amorphous HfO2 with 6.7 OH/nm², reaction MoOF4 → MoOF3* + F*, cell footprint 1.19 nm², gas pressure set to 10 Pa | transition-state theory on optB88-vdW//r²SCAN+rVV10 (remark: r2SCAN+rVV10 missed its lab check on sticking probabilities; a higher saddle may lie on the way; one patch of a glass that a learned potential made; other bonds change too) | log10 of the reverse rate constant in s⁻¹ (250 °C) 7.5
am-Ga2O3, Ga atom (bonded to 5 O; 3.92 Å from the defect) at an O vacancy (charge +2; the missing O was bonded to 3 Ga; nearest metals Ga at 2.1 Å, Ga at 2.4 Å, Ga at 3.0 Å, Ga at 3.2 Å and Ga at 3.5 Å) | DFT (r2SCAN) (remark: such values missed their lab check; a learned potential made the glass; the structure isn't a minimum in HSE06; includes a lasting rearrangement of the glass) | quadrupole coupling C_Q of ⁷¹Ga 9.9 MHz | field-gradient asymmetry η 0.86